DFT results

Ni2C (P42/mnm) by PBEsol => V/N 9.4 Å^3/atom